Calculated properties

GAM gives Zr2HfNaO6 in Cm (remark: doubtful: it includes the strain energy of another functional's geometry) a ΔE_mix vs. Cm NaZr3O6 and Cm NaHf3O6 of -12.71 meV per atom.